Simulation summary

With DFT-PBEsol, we obtain for the (100) facet of BeGeN₂ (space group Pna2₁, #33) (thickness t = 10.3 Å) a conduction band minimum below the vacuum level of 4.17 eV.
With DFT-PBEsol, we obtain for the (112̄0) facet of F₆InMnV (space group P312, #149) (thickness t = 11.0 Å) a conduction band minimum below the vacuum level of 4.36 eV.
Calculations on the (001) facet of F₈SiSr₂ (space group C2/m, #12) (thickness t = 13.1 Å) with DFT-PBEsol yield a conduction band minimum below the vacuum level of 0.65 eV.
With DFT (r2SCAN), we obtain for the (010) facet of Li₂O₃Zr (space group Cmmm, #65) (thickness t = 9.5 Å) a conduction band minimum below the vacuum level of 2.04 eV.
With DFT-PBEsol, we obtain for the (112̄0) facet of ordered In₀.₂Ga₀.₈P (space group R3m, #160) (thickness t = 7.8 Å) a conduction band minimum below the vacuum level of 4.17 eV.
Calculations on the (001) facet of alpha-BaCu₂Se₂ (thickness t = 10.6 Å) with DFT (r2SCAN) yield a conduction band minimum below the vacuum level of 2.02 eV.
Calculations on a sheet of USeO5 (space group P21/m) (1 layer) with r2SCAN+D3(BJ)-ATM yield a conduction band minimum below the vacuum level of 5.05 eV.
Calculations on the (001) facet of scheelite-type CaMoO₄ (space group I4₁/a, #88) (thickness t = 8.5 Å) with DFT-PBEsol yield a conduction band minimum below the vacuum level of 4.10 eV.
With hybrid DFT (HSE06), we obtain for the (001) facet of FNSr₂ (space group Fd3̄m, #227) (thickness t = 13.2 Å) a conduction band minimum below the vacuum level of 1.24 eV.
Calculations on the (100) facet of Cd₂Te₃Zn (space group C2, #5) (thickness t = 13.5 Å) with r2SCAN+D4 yield a conduction band minimum below the vacuum level of 3.71 eV.
Calculations on the (010) facet of AgSSrTe₂Y (space group Cmcm, #63) (thickness t = 7.1 Å) with hybrid DFT (HSE06) yield a conduction band minimum below the vacuum level of 2.46 eV.
Calculations on a (101̄1) surface slab of Ge₂O₆Zr (thickness ≈ 12 Å, indices referred to the ordered cell, Se substituted for the outermost O) with HSEsol+SOC yield a conduction band minimum below the vacuum level of 3.40 eV.